Calculated properties

Compound; System; Theory; Remark; Direct multiphonon capture cross-section at 300 K (hole capture at charge +5) [cm²]
m-HfO2; Te on the O site, on the O site with 4 Hf neighbours at a mean 2.20 Å, net spin 0 μB at charge +6 and 1 μB at charge +5; HISS + one-dimensional multiphonon theory with HSE06 coupling; "it has rearranged away from the named sites; one charge is never the lowest (negative U); an unsure charge correction; one vibration describes it poorly; the host also self-traps holes; the repulsion is overstated; such values missed their lab check badly, and real capture can be far faster"; 5e-24